AgIn5 (P4/mmm)
functional: r2SCAN
computed band gap: 0.0 eV

CoPb2 (I4/mcm)
functional: HSE06
density of states within about 0.4 eV of the Fermi level: 0.469 states/eV per atom
highest zone-centre vibration of the computed cell: 140.1 cm⁻¹

C2CsInS6 (R-3)
functional: PET-OMat-S (machine-learned potential)
volume: 27 Å³ per atom

α-CF4, under an applied pressure of 1 GPa
functional: HSE06+D3
lowest optical phonon at the zone centre (negative if imaginary): 47.74 cm⁻¹

AuInSn (I4/mmm)
functional: AM05
formation energy: -0.1 eV per atom

ordered Zr0.5Ti1.5N (Imma)
functional: AM05
density of states within about 0.4 eV of the Fermi level: 0.529 states/eV per atom

AgLaSn (P4/nmm)
functional: optB86b-vdW
computed band gap: 0.0 eV

La4OZn2 (I4/mmm)
functional: PBEsol
lowest optical phonon at the zone centre (negative if imaginary): 51.78 cm⁻¹
resistivity from phonons at 300 K (in the basal plane): 42.05 μΩ cm
resistivity from phonons at 300 K (along c): 56.98 μΩ cm
electron-phonon coupling constant λ: 0.371
electrons' mean free path at 300 K: 4.794 nm